Simulation summary

compound	case	method	remark	result
Rh(acac)(CO)$_2$* → Rh(CH$_3$C(O)CHC(CH$_2$)O)(CO)$_2$* + H* on Rh(211) with 7.3 preadsorbed CO per nm²	1.78 nm² cell, acac: acetylacetonate	rev-vdW-DF2	this method missed its lab check on clean surfaces' barriers; the barrier may be too high, as the path starts above the reactants' lowest state	activation barrier from the adsorbed reactant 0.55 eV; energy of the transition state relative to the gas-phase reactant -1.80 eV
the reaction Ni(CH2CHCH2)(Cp)* → Ni(CH2CCH2)(Cp)* + H* on Si-terminated NiSi2(111) precovered with 2.6 N(CH3)2 per nm²	1.15 nm² cell	RPBE//rev-vdW-DF2	the reactant is unbound in this method, so this means little	activation barrier from the adsorbed reactant 1.68 eV
the reaction Hf(NH2)F3* → Hf(NH2)F2* + F* on Hf/N-terminated HfN(100)	-	r²SCAN+rVV10//rev-vdW-DF2	the same calculation in rev-vdW-DF2 missed its lab check	activation barrier from the adsorbed reactant 1.29 eV
SiBr$_2$Cl_ad → SiBr$_2$_ad + Cl_ad on the (010) facet of ScSi terminated by both Sc and Si (axis lengths c < a < b)	-	optB88-vdW//rev-vdW-DF2	the same calculation in rev-vdW-DF2 missed its lab check; the barrier may be too low, as DFT didn't follow the whole path	activation barrier from the adsorbed reactant 0.10 eV
H loss from SiH$_4$* to give SiH$_3$* and H* on the Si-terminated (10$\bar{1}$2) facet of NbSi$_2$ already carrying 16.3 F adatoms per nm²	lateral cell area: 1.53 nm²	r²SCAN+rVV10//rev-vdW-DF2	the same calculation in rev-vdW-DF2 missed its lab check on clean surfaces' barriers; the surface itself rearranges; it may split as it lands; the layer has a lower arrangement that the search missed; the layer rearranges into a higher form than its reference, and a lower one may exist; may include a further rebuilding of the surface	activation barrier from the adsorbed reactant 1.58 eV
CH$_2$CNCH(ads) → CH$_2$CN(ads) + CH(ads) on mixed-terminated (Co/Si) CoSi$_2$(110)	-	rev-vdW-DF2	this method missed its lab check	activation barrier from the adsorbed reactant 1.17 eV
the reaction Si2H6* → 2 SiH3* on Ru(10-15) precovered with 8.9 O per nm²	1.35 nm² cell	r²SCAN+rVV10//rev-vdW-DF2	the same calculation in rev-vdW-DF2 missed its lab check on clean surfaces' barriers; it may split as it lands; the layer rearranges into a higher form than its reference, and a lower one may exist; the search may have missed a lower arrangement of the layer	activation barrier from the adsorbed reactant 0.51 eV
the reaction Ni(CH2CHCH2)* → Ni(CH2CHCH)* + H* on Ni/Si-terminated NiSi(010) (axes b < a < c)	-	RPBE//rev-vdW-DF2	-	activation barrier from the adsorbed reactant 0.92 eV